Compound & Case & Method & Remark & E(pre-reaction complex) − E(empty glass) − E(free molecule) [eV] \\
\hline
hydrogenated amorphous SiCN with 39 atomic percent hydrogen (simulated as Si$_{36}$N$_{22}$C$_{28}$H$_{54}$) & reaction Si-H + H2S → Si-SH + H2 of one molecule with one Si-H bond, at one 1.49 Å bond picked as typical, with the attacked Si bonded to H at 1.49, N at 1.73, N at 1.78 and C at 1.95 Å, and the leaving H to 1 Si & r²SCAN on r²SCAN+rVV10 geometries & not checked against measurements; the glass is a bond-switching model & -0.19 \\